First-principles data

Formula & Symmetry & Case & Method & Remark & Result \\
\hline
non-crystalline In–Ga–Zn oxide with [In]:[Ga]:[Zn] = 1:2:1 & - & Ga atom (bonded to 4 O; 3.60 Å from the defect) at an O vacancy holding one H (charge +1; as H on metal; the missing O was bonded to 1 In and 2 Ga; nearest metals Ga at 1.6 Å, Ga at 2.8 Å, In at 2.8 Å, In at 2.9 Å and Zn at 3.2 Å) & r2SCAN & not checked against measurements; a learned potential made the glass; without the cell's charged background, about 0.2 eV higher per unit of positive charge; with the core hole its sign may differ & Ga 1s binding energy shift in the initial-state approximation, relative to the Ga mean in the pristine film 0.00 eV; initial-state Ga 1s core-level binding energy shift relative to the same atom in the defect-free structure -0.05 eV \\
non-crystalline InGaZnO4 formed by cooling at 3 kelvin per picosecond & - & O vacancy holding one H (charge 0; as H on metal; the missing O was bonded to 2 In and 1 Ga; nearest metals Ga at 1.7 Å, In at 2.0 Å, In at 2.4 Å, Ga at 3.3 Å and Zn at 3.4 Å) & HSE06 & not checked against measurements; a learned potential made the glass; it may ionize in a larger cell & relative energy referenced to the average of the two adjacent charge states (if positive, not stable at any Fermi level) 1.16 eV \\
amorphous InGaO_x (In/Ga = 3/1) & - & In atom (neighbours O at 2.16, 2.18, 2.21, 2.29, 2.39 and 2.60 Å; H at 1.84 Å; nearest metal In at 3.28 Å; 1.84 Å from the defect) at interstitial H (charge -1; as H on metal; nearest metals In at 1.8 Å, In at 2.1 Å, In at 2.3 Å, In at 2.8 Å and In at 3.5 Å) & HSE06 ΔSCF on r²SCAN geometries & not checked against measurements; a learned potential made the glass; usually not the lowest form at this charge; without the cell's charged background, about 0.2 eV higher per unit of positive charge & indium 3d core-level binding energy minus its mean value in the film without defects -0.03 eV \\
the reaction Al(acac)(CH3)2* → Al(acac)(CH3)* + CH3* on Mo(321) & - & acac: acetylacetonate & harmonic transition-state theory on r²SCAN+rVV10//rev-vdW-DF2 & the same calculation in rev-vdW-DF2 missed its lab check on barriers & log10 of the forward rate constant in s⁻¹ at 200 °C 11.8; log10 of the forward rate constant in s⁻¹ at 300 °C 12.2; log10 of the forward rate constant in s⁻¹ at 400 °C 12.4; log10 of the reverse rate coefficient in s⁻¹ per surface site at 300 °C, for unit coverages of the reacting species 7.5 \\
diffusion of the interstitial H along the Σ3 (112)[1-10] symmetric tilt grain boundary in L12 Al3Sc & - & - & r2SCAN & not checked against measurements & defect segregation energy with respect to bulk Al3Sc (negative = bound) -0.74 eV \\
one Li atom on free-standing pristine monolayer MoS2 in the 1H phase, under 6% biaxial tension & - & at its adsorption site & r²SCAN+rVV10 & - & atoms-in-molecules (AIM) charge on Li 0.91 e; nearest-neighbor Li–S distance 2.43 Å; nearest-neighbor Li–Mo distance 2.94 Å \\
beryllium and silicon co-doped zinc blende AlN, 4.17 at.% Be and 4.17 at.% Si on the cation sublattice & - & relaxed lattice parameters and positions (zero stress), one Al44Be2Si2N48 SQS, no configurational averaging & r2SCAN & not checked against measurements & energy difference from the wurtzite phase, E − E_wurtzite 52.0 meV per formula unit \\
hafnium(III) nitride & Fm-3m & Ge dopant at an Hf lattice site, cation-plane coherent TB on (111), & r2SCAN & - & net atomic charge of Ge from Bader analysis, site nearest the fault plane 0.38 e; distance between germanium and its closest atom, for Ge on the site nearest the fault plane 2.136 Å; germanium Bader net charge away from the fault (bulk-like site) 1.10 e; shortest bond length of Ge in the bulk-like region away from the fault 2.283 Å; relaxation volume at a bulk-like site far from the fault plane 2.3 Å³ \\
gaseous Sc(NEtMe)2(OH) & - & name: bis(ethylmethylamido)(hydroxo)scandium & G0W0@ωB97X-D3(BJ)//ωB97X-D3(BJ) & not checked against measurements & IE of occupied level 19, numbered from the top with degenerate levels merged 23.6 eV; IE of occupied level 20, numbered from the top with degenerate levels merged 26.7 eV; IE of occupied level 21, numbered from the top with degenerate levels merged 29.1 eV; IE of occupied level 22, numbered from the top with degenerate levels merged 37.8 eV \\
gas-phase dissociative ionization e⁻ + InH(NMe2)2 → InH(NMe2) + NMe2⁺ (rearranged) + 2 e⁻ & - & - & CCSD(T)//ωB97X-D3(BJ) & not checked against measurements & thermodynamic threshold (T = 0 K) 8.32 eV \\
the gas-phase abstraction SnCl4 + SiCl3 → SnCl3 + SiCl4 & - & - & transition-state theory with Eckart tunneling on PBE0-D3(BJ)//ωB97X-D3(BJ) & - & log₁₀ of the second-order rate constant (cm³ molecule⁻¹ s⁻¹) in the infinite-pressure limit at 100 °C -13.1; log₁₀ of the second-order rate constant (cm³ molecule⁻¹ s⁻¹) in the infinite-pressure limit at 200 °C -13.3; log₁₀ of the second-order rate constant (cm³ molecule⁻¹ s⁻¹) in the infinite-pressure limit at 300 °C -13.4; log₁₀ of the second-order rate constant (cm³ molecule⁻¹ s⁻¹) in the infinite-pressure limit at 400 °C -13.4 \\
zinc-blende GaAs & F-43m & C on As's site next to Ga on As's site, charge 0, spin 1/2, about Cs symmetry, nucleus: As with 4 Ga at 2.45 to 2.47 Å, 4.02 Å from the atom with the most spin, mean of 2 alike & HSE06 & probably depends on the cell's size; the isotropic part lacks core polarization; in a test radical the isotropic part was over 25% off the all-electron value & ⁷⁵As isotropic hyperfine coupling constant a_iso 32.1 MHz; ⁷⁵As dipolar hyperfine coupling A_dip (A∥ = A_iso + 2A_dip) 24.0 MHz \\